Computed values

At the r2SCAN level, Hf₃Zr₃GaBi₂ in P6̄2m shows a lattice parameter along the a axis of 7.631 angstrom and a cell parameter along the c axis of 3.987 angstrom.

According to r2SCAN, the Sn_{Cu} defect in Ba₂CuO₃ in Immm (substitution level 1/5) has a DOS near E_F (about ±0.4 eV) of 0.141 states/eV per atom.

According to mBEEF, the TaMoN₂(112̄0) surface in P3̄m1 (film thickness 8.6 Å) has a WF of 3.6 eV.

According to rVV10, V₂SnPt₂Se₁₀ in Cm has a formation energy per atom of -0.4 eV/atom.